Crystal  Space group  Method  Volume [Å³ per atom]
CsAg3Br4  Pm-3m  DFT-r2SCAN  30.9
Ga4N3P  P3m1  GFN1-xTB (tight binding)  15.6